TiSnS₃Se, free-standing 2D crystal
functional: HSE12s
remark: doubtful
conduction band minimum below the vacuum level: 5.23 eV

Lu₃Au₅ [P6̄2m]
functional: DFT-HSE06
density of electronic states g(E) within roughly 0.4 eV on either side of the Fermi level: 0.400 states/eV per atom

(010)-oriented Sr₃Ir₂Ga₄ surface [C2/m], film 8.9 angstroms in thickness
functional: HSE12s
density of electronic states g(E) within roughly 0.2 eV on either side of the Fermi level: 0.496 states/eV per atom

CaYPd₆ [P6̄m2], neutral interstitial yttrium (Yᵢ), 24-atom supercell
functional: DFT-r2SCAN
density of electronic states g(E) within roughly 0.4 eV on either side of the Fermi level: 0.332 states/eV per atom

Ba6RhSb2 [P31m]
functional: vdW-DF-C09
density of electronic states g(E) within roughly 0.4 eV on either side of the Fermi level: 0.784 states/eV per atom

Pt₅Al [Cmmm], gold substitutional on platinum (Au_Pt) (site 1 of 3), 1 in every 30 substituted
functional: DFT-HSE06
density of electronic states g(E) within roughly 0.4 eV on either side of the Fermi level: 0.529 states/eV per atom

Mg₄CdZnSe₆ [P2/m], neutral copper at an interstitial site (Cuᵢ), 48-atom host supercell, chemical potentials taken from the elemental phases
functional: PET-OMAD-S+D3(BJ) (machine-learned potential)
energy of formation: 0.60 eV

BaCuSn [P-6m2], neutral Ba vacancy, 24-atom cell, from the pure elements
functional: DFT-HSE06
remark: doubtful: it includes the strain energy of another functional's geometry
energy of formation: 3.66 eV

TlCuSe [P4/nmm], free-standing 2D crystal, 2 ML
functional: DFT-HSE06
theoretical minimum direct band gap: 1.561 eV

MgHg2Te3 [Cmc21]
functional: DFT (LDA)
theoretical minimum direct band gap: 0.220 eV

(100)-oriented Pd₂Si surface [P4/nmm], film 9.3 angstroms in thickness
functional: SevenNet-l3i5 (machine-learned potential)
surface energy σ: 1.04 J/m^2

CsCrSe₂ [R3m]
functional: r2SCANh
V/N: 26.4 A^3/atom